In2GaAlAs3P (Pmm2) / PET-OMat-S (machine-learned potential) / polycrystalline shear wave velocity 2.610 km/s / Debye temperature from elastic constants 292.8 K
CaMg (R-3m), (11-20) surface, 7.4 Å film / PET-OMat-S (machine-learned potential) / surface energy σ 0.43 J m-2
ScNbSi4 (I4/mmm), Mo substituting for Nb, 1 in 4 / GGA-PBEsol / D(E) averaged from about 0.4 eV below to about 0.4 eV above E_F 0.556 states/eV per atom
TaWMo2 (Cmm2), (010) face, slab thickness = 9.1 Å / GGA-PBEsol / work function φ 4.73 eV